{"formula": "In3Ga2AsSb4", "sg": "Imm2", "case": "(100) surface, 8.9 Å film", "xc": "HISS", "calculated direct band gap [eV]": 1.258}
{"formula": "Mg2HgS3", "sg": "Fdd2", "case": "(010) surface, 6.1 Å film", "xc": "r²SCAN", "calculated direct band gap [eV]": 2.786}
{"formula": "Ca2LuSbO6", "sg": "R-3", "case": "(11-20) surface, 8.6 Å film", "xc": "HSE", "calculated direct band gap [eV]": 3.834}
{"formula": "orthorhombic Rb3TaSe2Po2(1 1 0) slab", "sg": "Fmm2, no. 42", "case": "12.7 Å thick layer", "xc": "HSE", "calculated direct band gap [eV]": 2.268}